Calculated properties

α-PbO (P4/nmm) by vdW-DF-cx → hole mass (harmonic mean over directions) 3.655 m_e
ordered Ge1.5Si1.5N4 (P-6, hexagonal), +1.6% (0001) biaxial strain by PBEsol (remark: doubtful) → hole mass (harmonic mean over directions) 2.402 m_e
ordered Li3OCl0.5Br0.5 (P4/mmm, tetragonal), +1% (001) biaxial strain by r²SCAN (remark: doubtful) → hole mass (harmonic mean over directions) 1.206 m_e
ordered Ga1.5Al0.5O3 (R3, rhombohedral) by PBEsol → hole mass (harmonic mean over directions) 1.455 m_e
BiCdFSr (P4/nmm, tetragonal), with the lattice vectors of SrCdSbF by PBEsol → hole mass (harmonic mean over directions) 0.347 m_e
Si2GeO6 (C222) by PBE+D2 (remark: doubtful) → hole mass (harmonic mean over directions) 3.042 m_e
F3In2La2N3 (Pm, monoclinic) by r²SCAN (remark: doubtful) → hole mass (harmonic mean over directions) 2.485 m_e
ordered In0.5Ga0.5Se (P63mc, hexagonal) by vdW-DF-cx → hole mass (harmonic mean over directions) 0.116 m_e
AlN5Sc2Y2 (Cm, monoclinic), -1.2% [100] uniaxial strain by PBEsol → hole mass (harmonic mean over directions) 0.525 m_e, energy relative to the unstrained cell 1.827 meV/atom, uniaxial stress, positive in tension -3.956 GPa
Sc3InN4 (C2/m), -1% biaxial strain in the (001) plane by PBE → hole mass (harmonic mean over directions) 0.604 m_e, energy relative to the unstrained cell 3.083 meV/atom, mean in-plane stress, positive in tension -4.031 GPa
ordered Zn0.5Cd0.5S0.5Se0.5 (Pm, monoclinic), +1% [010] uniaxial strain by PBEsol → hole mass (harmonic mean over directions) 0.239 m_e
O6SnSrTi2 (P4/mmm, tetragonal) by LAK (remark: doubtful) → hole mass (harmonic mean over directions) 1.085 m_e
AuNaO8Re2 (I-4, tetragonal), at 3 GPa by BLYP (remark: doubtful) → hole mass (harmonic mean over directions) 4.015 m_e
Y4SiO8 (C2/m), at 1.5 GPa by revTPSS (remark: doubtful) → hole mass (harmonic mean over directions) 4.202 m_e
Cs2NaLaCl6 (P4/mmm) by LDA (remark: doubtful) → hole mass (harmonic mean over directions) 4.004 m_e
4H-Si (P63/mmc), +3% biaxial strain in the (11-20) plane by PBE → hole mass (harmonic mean over directions) 0.259 m_e, energy relative to the unstrained cell 22.26 meV/atom, mean in-plane stress, positive in tension 5.658 GPa; vs measured: unstrained Si (Fd-3m): hole mass = 0.52 m_e
corundum-type chromia, -1% (10-10) biaxial strain by PBEsol (remark: doubtful) → hole mass (harmonic mean over directions) 5.383 m_e
ordered AgTa0.5Nb0.5O3 (R3, rhombohedral), +1.2% (0001) biaxial strain by PBEsol → hole mass (harmonic mean over directions) 2.026 m_e, energy relative to the unstrained cell 2.296 meV/atom, mean in-plane stress, positive in tension 2.738 GPa
Ta3N5 (Imm2) by PBEsol → hole mass (harmonic mean over directions) 0.488 m_e
GaAlN2 (Cm) by PBE → hole mass (harmonic mean over directions) 0.583 m_e
LuZn3PAs2 (P-6m2), +0.5% uniaxial strain along [0001] by rev-vdW-DF2 → hole mass (harmonic mean over directions) 0.111 m_e, energy relative to the unstrained cell 0.276 meV/atom, uniaxial stress, positive in tension 0.690 GPa
tin disulfide (Fd-3m, cubic), -1.6% [111] uniaxial strain by PBE → hole mass (harmonic mean over directions) 0.768 m_e
ordered Hf0.25Zr0.75O2 (Pm, monoclinic), -2.4% (001) biaxial strain by LDA → hole mass (harmonic mean over directions) 1.899 m_e
SSeW, 2D form, uniaxially strained by +4% along a shortest lattice vector, transverse dimensions unchanged by GLLB-SC → hole mass (harmonic mean over directions) 1.650 m_e
tin tetrachloride (P2/c, monoclinic) by rev-vdW-DF2 (remark: doubtful) → hole mass (harmonic mean over directions) 1.522 m_e
GeSi3O8 (Immm), +4.5% shear strain between [010] and [001] by PBE → hole mass (harmonic mean over directions) 1.408 m_e, energy relative to the unstrained cell 4.947 meV/atom, shear stress 4.166 GPa
TlSbO2 (P4mm) by PBE+D3(BJ) → hole mass (harmonic mean over directions) 0.787 m_e, shear modulus (Hill average) 25.26 GPa, Young's modulus (Hill average) 62.56 GPa, elastic constant C11 99.23 GPa, elastic constant C12 76.80 GPa
ordered Ge0.5Sn0.5SSe, 2D form by PBEsol → hole mass (harmonic mean over directions) 0.404 m_e
Al2GeO7Si (Cm, monoclinic) by r²SCAN (remark: doubtful) → hole mass (harmonic mean over directions) 1.915 m_e
GaInO3 (R3c, rhombohedral), (11-20) in-plane biaxial strain of +3%, no out-of-plane cell relaxation by PW91 (remark: doubtful) → hole mass (harmonic mean over directions) 1.601 m_e
ordered Zn0.5Hg0.5S0.5Se0.5 (R3m, rhombohedral) by PW91 → hole mass (harmonic mean over directions) 0.109 m_e
AlPS2Te2 (C2, monoclinic) by PBE+D3 → hole mass (harmonic mean over directions) 1.011 m_e